DFT results

[PBE force theorem, mean field] Fe7ZnC (space group I-4m2), transition: Curie: mean-field TC from force-theorem exchange parameters = 1535 K
[PBE force theorem, mean field] CsCr5Se8 (space group C2/m), transition: Curie: mean-field TC from force-theorem exchange parameters = 353 K
[PBE force theorem, mean field] MnPtBe2 (space group Fm-3m), transition: Curie: mean-field TC from force-theorem exchange parameters = 543 K
[PBE force theorem, mean field] AgCrSe2 (space group R3m), transition: Curie: mean-field TC from force-theorem exchange parameters = 224 K